[DD-PBE0 on HSE06 geometries] HfSiO4 (I41/amd), P on Si's site next to Y on Hf's site, charge +1, spin 1/2, about Cs symmetry, nucleus: O with 1 Si at 1.60 Å and 2 Hf at 2.13 to 2.29 Å, 2.67 Å from the atom with the most spin, mean of 2 alike: isotropic ¹⁷O hyperfine constant A_iso = -3.02 MHz, A_dip(¹⁷O) (A∥ = A_iso + 2A_dip) = -9.33 MHz, spin density integrated over the atom's Voronoi cell = 0.051 electrons
[PBEsol on HSE06 geometries] alpha-Al2O3 (R-3c, No. 167), La at the Al position complexed with La at the Al position, charge +1, spin 1/2, about C1 symmetry, nucleus: Al with 6 O at 1.80 to 2.01 Å, 1.96 Å from the atom with the most spin: ²⁷Al quadrupolar coupling constant = 4.33 MHz, spin density integrated over the atom's Voronoi cell = -0.005 electrons
[ωB97X-D3(BJ)] Sn(CH3O)3(CH3)···CH3OH precursor complex on the gas-phase protolysis pathway to Sn(CH3O)4 + CH4, spin singlet: Sn–C distance (bond broken in the reaction) = 2.10 angstrom, tin-carbon bond order from Mayer analysis for the bond that the reaction breaks = 1.12, H–O distance (bond broken in the reaction) = 0.97 angstrom, hydrogen-oxygen bond order from Mayer analysis for the bond that the reaction breaks = 0.92, distance between the Sn and O atoms that become bonded in the reaction = 2.47 angstrom, MBO of the Sn–O bond that forms in the reaction = 0.29
[HISS] C at an interstitial site near the interface between (0001)-oriented 4H-SiC and its Al2O3 overlayer, 0.7 Å into the amorphous Al2O3 from interface 1, the Si face, (0001), of 4H-SiC against Al2O3, bonded to 1 C + 3 Si at charge +2, bonded to 4 Si at charge -2 (remark: one site in one model; includes a wider rearrangement of the stack; the defect moves or rebonds away from this site; its depth differs with its charge; the same calculation in HSE06 missed its lab check): effective Hubbard correlation energy U of the defect at charge +1 = -1.79 eV
[DFT-r2SCAN] O vacancy near the interface of a HfO2 and SiO2 bilayer on Si(110), HfO2 outermost, 2.0 Å into the amorphous SiO2 from interface 3, the second interface of SiO2 with HfO2, total charge +1, reaction: H in the O vacancy → the vacancy + H on a nearby anion (remark: one path at one site in one model; the products have a lower arrangement; only H's modes are counted, with one too many at the saddle; not checked against measurements): zero-point energy of the transition state minus that of the reactant state, with hydrogen = 0.013 eV, ZPE(TS) − ZPE(initial state), D isotope = 0.009 eV, ΔZPE‡_rev (H) = -0.097 eV, ΔZPE of the reverse barrier with deuterium = -0.068 eV, zero-point energy correction to the reaction energy, with hydrogen = 0.109 eV, ZPE correction to ΔE_rxn with D in place of H = 0.077 eV
[HSE06 on r²SCAN geometries] amorphous InGaZnO4 (cooled at 270 K/ps), O atom (bonded to 2 In, 1 Ga and 1 Zn; 3.07 Å from the defect) at an O vacancy (charge +2; the missing O was bonded to 1 In and 2 Ga; nearest metals Ga at 2.0 Å, In at 2.1 Å, In at 2.8 Å, Ga at 3.0 Å and Ga at 3.1 Å) (remark: such values missed their lab check; a learned potential made the glass): ¹⁷O quadrupole coupling C_Q (eQV_zz/h) = 4.29 MHz
[r²SCAN+rVV10//rev-vdW-DF2] reaction Ta(NH3)Cp(CO)4* → TaCp(CO)4* + NH3* on N-terminated ε-TaN(10-11) (remark: the same calculation in rev-vdW-DF2 missed its lab check): forward barrier Ea,fwd, referenced to the adsorbed reactant = 0.81 eV
[DFT-r2SCAN] threefold-coordinated N with a dangling bond (bonded to three Ga) near SiO2/Al0.25Ga0.75N interfaces on polar Al0.25Ga0.75N faces, 0.9 Å into the Al0.25Ga0.75N from interface 2, the N face, (000-1), of Al0.25Ga0.75N against SiO2, total charge 0, reaction: N-H + H′2 → N-H′ + HH′ (remark: one path at one site in one model; only H's modes are counted; not checked against measurements): zero-point energy of the transition state minus that of the reactant state, with hydrogen = 0.012 eV, ZPE(TS) − ZPE(initial state), D isotope = 0.009 eV, ΔZPE‡_rev (H) = 0.012 eV, ΔZPE of the reverse barrier with deuterium = 0.008 eV, zero-point energy correction to the reaction energy, with hydrogen = 0.000 eV, ZPE correction to ΔE_rxn with D in place of H = 0.000 eV
[r²SCAN+rVV10] AlN(0001) with 75% of the surface Al atoms terminated by OH and 25% by H2O, after adsorption of 2.0 HCl/nm², lateral cell area of 1.00 nm² (remark: a rebuilt layer, which a real surface needn't reach; from a provisional projection; the polar slab has an unscreened field; the starting surface has a lower form): initial mean ICOHP of intact N–Al backbonds, surface N later bonded to 2 added H = -5.78 eV, mean ICOHP of the intact N–Al back bonds after modification, for surface N bonded to 2 added H = -5.32 eV
[r²SCAN+rVV10] hydroxylated monoclinic ZrO2(-111), with 2.3 terminal OH, 2.3 bridging OH and 2.3 H2O per nm², etch step *Zr + *OH + HI(g) → *Zr-I + H2O(g) (HI turning OH into H2O), 1.33 nm² cell (remark: not checked against measurements; no saddle was found): reaction barrier relative to the initial structure of the pathway = 0.00 eV, effective activation energy Ea,eff (largest rise from any state to any subsequent state, desorption included) = 1.19 eV
[DFT-r2SCAN] amorphous In-Zn oxide (In:Zn = 1:1), O atom (bonded to 2 In and 2 Zn; 3.34 Å from the defect) at an O vacancy (charge +2; the missing O was bonded to 3 In and 1 Zn; nearest metals Zn at 1.8 Å, In at 2.5 Å, In at 2.7 Å, In at 2.7 Å and Zn at 3.0 Å) (remark: such values missed their lab check; a learned potential made the glass; includes a lasting rearrangement of the glass): ¹⁷O quadrupole coupling C_Q (eQV_zz/h) = -2.87 MHz, electric-field-gradient (EFG) asymmetry η = 0.88
[ωB97M-V/SMD//B3LYP-D4 with no outer waters] [Ce(C3H6NO2)(H2O)7]2+ cation in aqueous media, capped square antiprismatic, doublet, ligand bound by 1 amine N and 1 carboxyl O; ligand, in any protonation state: L-alaninate: IAO charge on Ce = 1.43 e, intrinsic atomic orbital charge on the L-alaninate ligand = -0.52 e, mean net charge per inner-sphere water molecule in the intrinsic atomic orbital basis = 0.16 e, max q_IAO(H) = 0.428 e, Ce atomic spin density = 1.01